Calculated properties

Ru(tmm)(CO)3 adsorbed on Al-terminated RuAl(100) precovered with 22.3 Ru per nm², 1.61 nm² cell, tmm: trimethylenemethane by rev-vdW-DF2 (remark: an adsorbed state may be short-lived; it may split as it lands; the search may have missed a lower arrangement of the layer) => shortest bond from adsorbate Ru to surface Ru 2.66 Å, shortest bond from adsorbate C to surface Ru 2.04 Å, shortest bond from adsorbate H to surface Ru 1.90 Å, shortest bond from adsorbate O to surface Ru 2.25 Å, longest C-H bond length within the adsorbate 1.17 Å, longest C-C bond length within the adsorbate 1.47 Å